{"compound": "MoCrAl", "space_group": "I4mm", "method": "r²SCAN", "reflectance trough wavelength [nm]": 440, "dip reflectivity R_dip [%]": 51}
{"compound": "CoFeF6", "space_group": "P-1", "method": "r2SCAN+U", "⟨q_Bader⟩(Co) [e]": 2.04, "⟨q_Bader⟩(Fe) [e]": 2.18, "⟨q_Bader⟩(F) [e]": -0.70}
{"compound": "Cu1 Fe3 O16 P4", "space_group": "No. 6", "method": "r2SCAN+U", "effective mass of electrons along the crystallographic b axis [m_0]": 1.5, "electron effective mass along a [m_0]": 10}
{"compound": "Mg3 Pt4 Sc2", "space_group": "No. 12", "method": "r²SCAN", "ε1 at 633 nm": -11, "imaginary permittivity ε″ at 633 nm": 15}
{"compound": "F6 Na1 Sr1 Tl1", "space_group": "No. 163", "method": "r2SCAN shifted to the HSE06 gap", "refractive index n (λ → ∞)": 1.47, "electronic dielectric constant": 2.16, "refractive index n (λ = 589 nm)": 1.48, "double refraction at long wavelengths": 0.018, "birefringence at a wavelength of 589 nm": 0.019, "Abbe value": 55}
{"compound": "Cr2 Se6 Tl2 V1", "space_group": "No. 12", "method": "r²SCAN", "theoretical SOC-corrected band gap [eV]": 0.00}
{"compound": "ZnMnBr4", "space_group": "R-3m", "method": "HSE", "theoretical electronic band gap [eV]": 4.2}
{"compound": "Sc2AgAu", "space_group": "P4/mmm", "method": "r²SCAN", "DOS at the Fermi level [per eV per atom]": 0.65}
{"compound": "K1 Li1 N2 Ti1", "space_group": "No. 12", "method": "r²SCAN", "ΔHf [eV atom⁻¹]": -1.1}
{"compound": "Cl8 Mg2 Pu1 Rb1", "space_group": "No. 2", "method": "r2SCAN+rVV10", "shortest Mg–Cl bond length [Å]": 2.39, "shortest Pu–Cl bond length [Å]": 2.69, "shortest Rb–Cl bond length [Å]": 3.17}
{"compound": "Au1 B1 Pt3", "space_group": "No. 12", "method": "r²SCAN", "⟨q_Bader⟩(Pt) [e]": -0.19, "⟨q_Bader⟩(Au) [e]": 0.04, "⟨q_Bader⟩(B) [e]": 0.53}
{"compound": "Cs1 F6 Ga1 Ni1", "space_group": "No. 74", "method": "HSE", "theoretical electronic band gap [eV]": 5.9}